{"formula": "midpoint configuration between AbC AcB and AbC BaC in antiparallel-stacked bilayer CaI2", "case": "stacking written from the bottom layer up, anion sites capitalized", "xc": "HSE06-D3(BJ) on r²SCAN+rVV10 geometries", "remark": "not checked against measurements; sensitive to the layer spacing, which this method didn't relax", "energy relative to AbC AcB stacking [meV per unit cell]": 24.41}